Relaxed structures from a DFT study of the reaction C3H7* → H* + C3H6(g) (β-hydride elimination; the group's β H atom goes to the Si atom that bore the alkyl) at the two atoms of one dimer (Si-C3H7 and Si-H) on otherwise H-covered Si(001)-2×1

They can include metastable forms, forms that only their symmetry keeps from distorting, and reference structures, such as a clean host or a free molecule. Many lattices were held, and may come from another functional. Learned potentials proposed many of the starting structures, and made any amorphous part.

A slab (3 C, 54 H and 112 Si atoms), relaxed in r2SCAN+rVV10 with the first 64 atoms held:
169
Lattice="15.3748 0 0 0 15.3748 0 0 0 27.5" pbc="T T F"
H 1.922 0.789 6
H 5.766 0.789 6
H 9.609 0.789 6
H 13.453 0.789 6
H 1.922 3.055 6
H 5.766 3.055 6
H 9.609 3.055 6
H 13.453 3.055 6
H 1.922 4.633 6
H 5.766 4.633 6
H 9.609 4.633 6
H 13.453 4.633 6
H 1.922 6.899 6
H 5.766 6.899 6
H 9.609 6.899 6
H 13.453 6.899 6
H 1.922 8.476 6
H 5.766 8.476 6
H 9.609 8.476 6
H 13.453 8.476 6
H 1.922 10.742 6
H 5.766 10.742 6
H 9.609 10.742 6
H 13.453 10.742 6
H 1.922 12.32 6
H 5.766 12.32 6
H 9.609 12.32 6
H 13.453 12.32 6
H 1.922 14.586 6
H 5.766 14.586 6
H 9.609 14.586 6
H 13.453 14.586 6
Si 1.922 1.922 6.968
Si 5.766 1.922 6.968
Si 9.609 1.922 6.968
Si 13.453 1.922 6.968
Si 1.922 5.766 6.968
Si 5.766 5.766 6.968
Si 9.609 5.766 6.968
Si 13.453 5.766 6.968
Si 1.922 9.609 6.968
Si 5.766 9.609 6.968
Si 9.609 9.609 6.968
Si 13.453 9.609 6.968
Si 1.922 13.453 6.968
Si 5.766 13.453 6.968
Si 9.609 13.453 6.968
Si 13.453 13.453 6.968
Si 0 1.922 8.327
Si 3.844 1.922 8.327
Si 7.687 1.922 8.327
Si 11.531 1.922 8.327
Si 0 5.766 8.327
Si 3.844 5.766 8.327
Si 7.687 5.766 8.327
Si 11.531 5.766 8.327
Si 0 9.609 8.327
Si 3.844 9.609 8.327
Si 7.687 9.609 8.327
Si 11.531 9.609 8.327
Si 0 13.453 8.327
Si 3.844 13.453 8.327
Si 7.687 13.453 8.327
Si 11.531 13.453 8.327
Si 3.877 0 9.683
Si 7.655 0 9.683
Si 11.563 0 9.683
Si 15.343 0 9.683
Si 3.879 3.844 9.683
Si 7.653 3.844 9.683
Si 11.562 3.843 9.68
Si 15.344 3.843 9.68
Si 3.878 7.687 9.683
Si 7.655 7.687 9.684
Si 11.563 7.687 9.681
Si 15.343 7.687 9.682
Si 3.879 11.531 9.684
Si 7.653 11.531 9.684
Si 11.561 11.532 9.681
Si 15.344 11.532 9.68
Si 1.923 0 10.956
Si 9.609 -0.001 10.956
Si 1.924 3.844 10.954
Si 9.609 3.843 10.953
Si 1.923 7.688 10.955
Si 9.61 7.687 10.955
Si 1.923 11.532 10.954
Si 9.608 11.529 10.955
Si 5.766 0 11.124
Si 13.453 0 11.123
Si 5.765 3.847 11.127
Si 13.454 3.839 11.114
Si 5.766 7.687 11.126
Si 13.453 7.687 11.119
Si 5.766 11.527 11.128
Si 13.453 11.536 11.114
Si 1.923 1.923 12.269
Si 9.609 1.923 12.269
Si 1.924 5.765 12.268
Si 9.611 5.764 12.267
Si 1.924 9.61 12.269
Si 9.609 9.608 12.27
Si 1.923 13.452 12.269
Si 9.609 13.451 12.269
Si 5.766 1.922 12.525
Si 13.453 1.922 12.522
Si 5.769 5.769 12.531
Si 13.455 5.758 12.509
Si 5.77 9.604 12.533
Si 13.454 9.617 12.509
Si 5.766 13.451 12.525
Si 13.453 13.453 12.522
Si 0.103 5.76 13.75
Si 11.432 5.759 13.748
Si 0.103 9.616 13.75
Si 11.432 9.615 13.749
Si 0.11 1.922 13.761
Si 3.734 1.923 13.764
Si 7.798 1.923 13.764
Si 11.422 1.922 13.762
Si 3.733 5.768 13.768
Si 7.805 5.778 13.767
Si 3.732 9.607 13.769
Si 7.804 9.591 13.774
Si 7.798 13.45 13.764
Si 0.11 13.453 13.76
Si 3.735 13.452 13.764
Si 11.422 13.452 13.762
Si 0.717 0 14.979
Si 3.124 0 14.98
Si 8.406 -0.001 14.98
Si 10.813 0 14.979
Si 0.715 3.845 14.978
Si 3.122 3.845 14.982
Si 8.407 3.848 14.977
Si 10.815 3.846 14.977
Si 0.688 7.688 14.96
Si 3.087 7.687 14.975
Si 8.448 7.682 15.007
Si 10.846 7.687 14.954
Si 0.714 11.53 14.978
Si 3.122 11.531 14.982
Si 8.407 11.525 14.978
Si 10.815 11.528 14.977
H 11.381 7.686 16.35
H 0.182 0 16.372
H 3.656 0.001 16.375
H 7.874 -0.001 16.375
H 11.347 0 16.373
H 0.178 3.848 16.371
H 3.654 3.845 16.377
H 7.877 3.845 16.374
H 11.349 3.85 16.371
H 5.936 6.75 16.394
H 0.157 7.687 16.355
H 3.553 7.687 16.39
H 0.178 11.527 16.371
H 3.653 11.531 16.377
H 7.88 11.531 16.376
H 11.35 11.526 16.372
H 5.906 8.501 16.453
C 7.856 7.649 16.798
C 6.337 7.615 16.94
H 8.303 6.771 17.285
H 8.268 8.527 17.313
C 5.886 7.556 18.393
H 4.797 7.533 18.476
H 6.28 6.662 18.885
H 6.247 8.427 18.947

A slab (3 C, 54 H and 112 Si atoms), relaxed in r2SCAN+rVV10 with the first 64 atoms held:
169
Lattice="15.3748 0 0 0 15.3748 0 0 0 27.5" pbc="T T F"
H 1.922 0.789 6
H 5.766 0.789 6
H 9.609 0.789 6
H 13.453 0.789 6
H 1.922 3.055 6
H 5.766 3.055 6
H 9.609 3.055 6
H 13.453 3.055 6
H 1.922 4.633 6
H 5.766 4.633 6
H 9.609 4.633 6
H 13.453 4.633 6
H 1.922 6.899 6
H 5.766 6.899 6
H 9.609 6.899 6
H 13.453 6.899 6
H 1.922 8.476 6
H 5.766 8.476 6
H 9.609 8.476 6
H 13.453 8.476 6
H 1.922 10.742 6
H 5.766 10.742 6
H 9.609 10.742 6
H 13.453 10.742 6
H 1.922 12.32 6
H 5.766 12.32 6
H 9.609 12.32 6
H 13.453 12.32 6
H 1.922 14.586 6
H 5.766 14.586 6
H 9.609 14.586 6
H 13.453 14.586 6
Si 1.922 1.922 6.968
Si 5.766 1.922 6.968
Si 9.609 1.922 6.968
Si 13.453 1.922 6.968
Si 1.922 5.766 6.968
Si 5.766 5.766 6.968
Si 9.609 5.766 6.968
Si 13.453 5.766 6.968
Si 1.922 9.609 6.968
Si 5.766 9.609 6.968
Si 9.609 9.609 6.968
Si 13.453 9.609 6.968
Si 1.922 13.453 6.968
Si 5.766 13.453 6.968
Si 9.609 13.453 6.968
Si 13.453 13.453 6.968
Si 0 1.922 8.327
Si 3.844 1.922 8.327
Si 7.687 1.922 8.327
Si 11.531 1.922 8.327
Si 0 5.766 8.327
Si 3.844 5.766 8.327
Si 7.687 5.766 8.327
Si 11.531 5.766 8.327
Si 0 9.609 8.327
Si 3.844 9.609 8.327
Si 7.687 9.609 8.327
Si 11.531 9.609 8.327
Si 0 13.453 8.327
Si 3.844 13.453 8.327
Si 7.687 13.453 8.327
Si 11.531 13.453 8.327
Si 3.877 0 9.683
Si 7.655 0 9.683
Si 11.564 0 9.683
Si 15.343 0 9.683
Si 3.879 3.844 9.683
Si 7.654 3.844 9.684
Si 11.563 3.843 9.681
Si 15.345 3.842 9.679
Si 3.88 7.687 9.684
Si 7.656 7.687 9.685
Si 11.565 7.687 9.682
Si 15.344 7.687 9.682
Si 3.879 11.531 9.683
Si 7.653 11.53 9.684
Si 11.562 11.531 9.682
Si 15.344 11.533 9.679
Si 1.923 0 10.956
Si 1.924 3.843 10.953
Si 9.609 3.842 10.955
Si 1.925 7.688 10.954
Si 9.611 7.687 10.956
Si 1.924 11.532 10.953
Si 9.607 11.528 10.957
Si 9.609 15.373 10.955
Si 5.766 -0.001 11.124
Si 13.454 -0.001 11.123
Si 5.766 3.847 11.128
Si 13.456 3.839 11.113
Si 5.768 7.686 11.129
Si 13.455 7.687 11.12
Si 5.766 11.526 11.129
Si 13.455 11.535 11.113
Si 1.924 1.923 12.269
Si 9.61 1.92 12.269
Si 1.926 5.765 12.267
Si 9.614 5.764 12.269
Si 1.925 9.611 12.267
Si 9.612 9.606 12.274
Si 1.923 13.452 12.269
Si 9.61 13.451 12.27
Si 5.767 1.922 12.526
Si 13.454 1.922 12.521
Si 5.774 5.768 12.535
Si 13.457 5.756 12.509
Si 5.773 9.603 12.536
Si 13.455 9.617 12.509
Si 5.767 13.451 12.526
Si 13.453 13.452 12.521
Si 0.105 5.76 13.748
Si 11.436 5.76 13.749
Si 0.104 9.615 13.747
Si 0.11 1.922 13.76
Si 3.735 1.923 13.764
Si 7.8 1.922 13.764
Si 11.424 1.921 13.76
Si 3.735 5.769 13.769
Si 7.81 5.778 13.773
Si 3.733 9.607 13.767
Si 7.808 9.59 13.78
Si 11.436 9.611 13.752
Si 7.799 13.449 13.765
Si 0.109 13.452 13.76
Si 3.735 13.452 13.763
Si 11.423 13.451 13.761
Si 0.717 0 14.978
Si 3.124 0 14.98
Si 10.815 -0.001 14.977
Si 0.716 3.846 14.977
Si 3.124 3.845 14.981
Si 8.412 3.845 14.978
Si 10.82 3.845 14.975
Si 0.688 7.688 14.957
Si 3.087 7.689 14.974
Si 8.448 7.681 15.018
Si 10.849 7.684 14.96
Si 0.715 11.529 14.976
Si 3.122 11.531 14.981
Si 8.412 11.525 14.98
Si 10.819 11.527 14.977
Si 8.408 15.373 14.98
H 0.183 -0.001 16.372
H 3.656 -0.001 16.374
H 7.876 -0.001 16.375
H 11.349 -0.001 16.371
H 0.18 3.848 16.37
H 3.658 3.846 16.376
H 7.886 3.839 16.377
H 11.356 3.842 16.369
H 5.879 6.883 16.389
H 0.155 7.689 16.352
H 3.548 7.693 16.389
H 11.395 7.684 16.352
H 5.947 8.634 16.404
H 0.18 11.525 16.37
H 3.655 11.531 16.376
H 7.887 11.534 16.38
H 11.355 11.53 16.37
C 7.837 7.678 16.807
C 6.316 7.738 16.924
H 8.224 6.775 17.3
H 8.296 8.53 17.326
C 5.829 7.748 18.367
H 4.739 7.815 18.421
H 6.138 6.839 18.89
H 6.245 8.602 18.91

A slab (3 C, 54 H and 112 Si atoms), relaxed in r2SCAN+rVV10 with the first 64 atoms held:
169
Lattice="15.3748 0 0 0 15.3748 0 0 0 27.5" pbc="T T F"
H 1.922 0.789 6
H 5.766 0.789 6
H 9.609 0.789 6
H 13.453 0.789 6
H 1.922 3.055 6
H 5.766 3.055 6
H 9.609 3.055 6
H 13.453 3.055 6
H 1.922 4.633 6
H 5.766 4.633 6
H 9.609 4.633 6
H 13.453 4.633 6
H 1.922 6.899 6
H 5.766 6.899 6
H 9.609 6.899 6
H 13.453 6.899 6
H 1.922 8.476 6
H 5.766 8.476 6
H 9.609 8.476 6
H 13.453 8.476 6
H 1.922 10.742 6
H 5.766 10.742 6
H 9.609 10.742 6
H 13.453 10.742 6
H 1.922 12.32 6
H 5.766 12.32 6
H 9.609 12.32 6
H 13.453 12.32 6
H 1.922 14.586 6
H 5.766 14.586 6
H 9.609 14.586 6
H 13.453 14.586 6
Si 1.922 1.922 6.968
Si 5.766 1.922 6.968
Si 9.609 1.922 6.968
Si 13.453 1.922 6.968
Si 1.922 5.766 6.968
Si 5.766 5.766 6.968
Si 9.609 5.766 6.968
Si 13.453 5.766 6.968
Si 1.922 9.609 6.968
Si 5.766 9.609 6.968
Si 9.609 9.609 6.968
Si 13.453 9.609 6.968
Si 1.922 13.453 6.968
Si 5.766 13.453 6.968
Si 9.609 13.453 6.968
Si 13.453 13.453 6.968
Si 0 1.922 8.327
Si 3.844 1.922 8.327
Si 7.687 1.922 8.327
Si 11.531 1.922 8.327
Si 0 5.766 8.327
Si 3.844 5.766 8.327
Si 7.687 5.766 8.327
Si 11.531 5.766 8.327
Si 0 9.609 8.327
Si 3.844 9.609 8.327
Si 7.687 9.609 8.327
Si 11.531 9.609 8.327
Si 0 13.453 8.327
Si 3.844 13.453 8.327
Si 7.687 13.453 8.327
Si 11.531 13.453 8.327
Si 3.876 0 9.683
Si 7.654 0 9.682
Si 11.564 -0.001 9.682
Si 15.342 0 9.683
Si 3.876 3.844 9.683
Si 7.655 3.844 9.683
Si 11.563 3.844 9.683
Si 15.342 3.844 9.683
Si 3.877 7.687 9.683
Si 7.655 7.687 9.683
Si 11.563 7.686 9.683
Si 15.342 7.687 9.683
Si 3.876 11.531 9.682
Si 7.654 11.531 9.682
Si 11.565 11.531 9.681
Si 15.342 11.531 9.683
Si 1.922 0 10.955
Si 1.922 3.844 10.955
Si 9.608 3.845 10.957
Si 1.922 7.687 10.955
Si 9.609 7.685 10.956
Si 1.922 11.531 10.955
Si 9.61 11.532 10.951
Si 9.609 15.373 10.953
Si 5.765 0 11.123
Si 13.453 0 11.123
Si 5.765 3.844 11.123
Si 13.452 3.844 11.123
Si 5.766 7.686 11.124
Si 13.452 7.686 11.123
Si 5.765 11.531 11.122
Si 13.453 11.531 11.122
Si 1.922 1.922 12.269
Si 9.61 1.92 12.264
Si 1.922 5.765 12.269
Si 9.607 5.765 12.276
Si 1.923 9.609 12.269
Si 9.611 9.61 12.264
Si 1.922 13.452 12.269
Si 9.609 13.451 12.268
Si 5.766 1.921 12.523
Si 13.452 1.921 12.523
Si 5.768 5.765 12.527
Si 13.45 5.765 12.525
Si 5.766 9.61 12.522
Si 13.452 9.609 12.522
Si 5.765 13.452 12.523
Si 13.453 13.452 12.523
Si 0.109 1.922 13.761
Si 3.735 1.922 13.762
Si 7.799 1.921 13.756
Si 11.42 1.921 13.759
Si 0.109 5.765 13.76
Si 3.734 5.765 13.762
Si 7.796 5.765 13.775
Si 11.42 5.766 13.769
Si 0.109 9.609 13.76
Si 3.735 9.609 13.762
Si 7.8 9.608 13.754
Si 11.42 9.608 13.759
Si 0.109 13.452 13.761
Si 3.734 13.452 13.762
Si 7.797 13.452 13.761
Si 11.421 13.452 13.761
Si 0.717 0 14.979
Si 3.125 0 14.979
Si 8.404 0 14.977
Si 10.812 -0.001 14.978
Si 0.717 3.844 14.979
Si 3.124 3.843 14.979
Si 8.402 3.836 14.986
Si 10.812 3.84 14.982
Si 0.715 7.687 14.978
Si 3.122 7.687 14.978
Si 8.402 7.694 14.984
Si 10.811 7.69 14.984
Si 0.717 11.53 14.979
Si 3.124 11.531 14.98
Si 8.405 11.528 14.976
Si 10.812 11.53 14.977
H 0.183 -0.001 16.373
H 3.658 0 16.374
H 7.87 0.001 16.371
H 11.346 -0.001 16.371
H 0.182 3.844 16.373
H 3.657 3.843 16.374
H 7.858 3.81 16.373
H 11.363 3.827 16.369
H 0.181 7.687 16.372
H 3.652 7.688 16.374
H 7.854 7.724 16.368
H 11.36 7.703 16.371
H 0.183 11.529 16.373
H 3.656 11.532 16.375
H 7.872 11.523 16.371
H 11.346 11.531 16.371
H 9.933 4.837 18.193
C 9.451 5.779 18.433
H 10.062 6.676 18.377
H 6.57 7.226 18.487
H 7.598 4.91 18.834
C 8.172 5.835 18.79
C 7.435 7.081 19.145
H 8.076 7.963 19.068
H 7.041 7.027 20.166
